DFT results

crystal	method	remark	result
CoSi on Si(111), with segregated S	r2SCAN with HSE06 band edges	this method failed its lab check	electron barrier 0.36 eV; hole barrier 0.76 eV
Bi on Si(111)	r2SCAN	-	interface energy 0.48 J/m²
Au(111) in contact with Y2SiO5(−111)	r2SCAN+rVV10	-	spacing 2.23 Å
CuInO2(11-20)/GaAs(110) interface	r2SCAN+rVV10	-	work of separation 1.29 J/m²; shortest distance across 1.94 Å; interface dipole -0.66 eV